Computed values

HSE06 on HSE06+D3(BJ) geometries run on a-HfO₂ on monolayer WSe₂, W atom (bonded to 5 Se at 2.49 to 2.53 Å and 2 W at 3.09 to 3.11 Å; 2.5 Å from the defect's centre; 3.1 Å into the monolayer WSe2 from the interface) at a Se vacancy (charge 0; 1.6 Å into the monolayer WSe2 from the interface) in a stack (remark: one small model of the interface) finished: IAO partial charge on W in the ground state = 0.28 e
HSE06 on HSE06+D3(BJ) geometries run on a-Al₂O₃ on monolayer WSe₂, W atom (bonded to 6 Se at 2.52 to 2.53 Å; 3.2 Å into the monolayer WSe2 from the interface) in a stack (remark: one small model of the interface) finished: IAO partial charge on W in the ground state = 0.32 e